* an interstitial O2 molecule in amorphous InGaZnO4 of low density (5.24 g/cm³), charge 0, as a triplet O2 molecule, with O bonded to no metal, and O bonded to no metal: r2SCAN meta-GGA (remark: a learned potential made the glass) bond distance R_O–O 1.205 Å, largest harmonic vibrational wavenumber with only the defect atoms free to move 1611 cm^-1, mean Bader atomic charge Q_B of the specified O atoms -0.01 e